Task: estimate the RPBE result for Mo-doped Σ13 (31-40)[0001] symmetric tilt grain boundary in hcp Ru (one solute atom per 0.83 nm²) (remark: the same calculation in r2SCAN missed its lab check).
Answer: segregation energy at the most stable site, relative to a substitutional site in bulk Ru (negative = favorable segregation) -0.34 eV